1. short-circuited IrO₂(100)/Hf₀.₅Zr₀.₅O₂(001)/IrO₂(100) capacitor with a polar Pca2_1 film and O-terminated electrodes, 8 cation planes thick, ordered alloy, rutile IrO2 strained to fit the film, abrupt single-domain model, polarization counted from cubic fluorite, with 1 O added for each outermost cation at its top interface, polarized away from the top interface: LDA on r²SCAN+rVV10 geometries (remark: not checked against measurements; the film became distorted at an interface; the reference film became distorted at an interface; includes any change in the interface's reconstruction) relative formation energy ΔE_f (stoichiometric interface as zero, O₂ reservoir at 0 K, uncorrected) 0.19 eV per O added
2. short-circuited TiN(111)/Hf₀.₅Zr₀.₅O₂(001)/TiN(111) capacitor with a polar Pca2_1 film and N-terminated electrodes, thickness 8 cation planes, ordered alloy, NaCl-type TiN strained to the film, abrupt single-domain model, cubic fluorite as the polarization reference, top interface with 1/2 additional O per outermost cation, polarization down (away from the top): PBEsol with a finer k-mesh on r²SCAN+rVV10 geometries (remark: not checked against measurements; an electrode reconstructed; an electrode reconstructed in the reference capacitor; includes any change in the interface's reconstruction) relative formation energy ΔE_f (stoichiometric interface as zero, O₂ reservoir at 0 K, uncorrected) -3.25 eV per O added